DFT results

Q: What does r2SCAN+rVV10//rev-vdW-DF2 give for splitting of SiH(CH₃)₃* into SiH(CH₃)₂* and CH₃* on the (110) face of molybdenum with preadsorbed silicon at 10.7 × 10¹⁴ cm⁻² (in-plane cell area 1.12 nm²) (remark: the same calculation in rev-vdW-DF2 missed its lab check on clean surfaces' barriers)?
A: The energy barrier for the surface reaction from the adsorbed initial state is 1.11 eV and the apparent activation barrier, referenced to the gas-phase reactant is 0.63 eV.

Q: What does DFT-HSE06 give for a Si dangling bond (backed by two Si and one Ge, a model of the Pb1 centre) with added H near the interface of SiO₂ on strained Si₀.₅Ge₀.₅(001), lattice-matched in-plane to Si (in the Si₀.₅Ge₀.₅, 1.0 Å away from interface 1) (remark: one site in one model; shallow levels aren't counted; a lower structure may be missing)?
A: The lowest-energy charge state over the entire Si₀.₅Ge₀.₅ bandgap is 0.00 e.

Task: estimate the RPBE result for the Ta monomer at an A step (square microfacet) on Cu(111) (remark: the same calculation in r2SCAN+rVV10 missed its lab check on metal adatoms; the adatom is metastable, as it's lower once it enters or rearranges the surface; functionals disagree on its spin).
Answer: energy change on adsorbing a free atom at the step's foot (negative if bound) -4.553 eV

Q: What does DFT-r2SCAN give for an In atom (with a share of the trapped electrons; neighbours O at 2.12, 2.23, 2.25 and 2.28 Å; H at 2.03 Å; nearest metal Ga at 2.76 Å; 1.98 Å from the defect) at an O vacancy with one H 2.8 Å away (charge -1; as H on metal; the missing O was bonded to 3 In and 1 Ga; the metals nearest to the vacant site are Ga at 1.4 Å, In at 2.0 Å, In at 2.5 Å, In at 3.6 Å and Ga at 3.9 Å) in a-In–Ga–Zn–O with cation ratio In:Ga:Zn = 3:1:1 (remark: a learned potential made the glass; metals trap two of the electrons, and in HSE06 such forms are almost never as stable as charge +1)?
A: The s-electron gain inside the atomic sphere vs. the same atom with no defect is 0.08.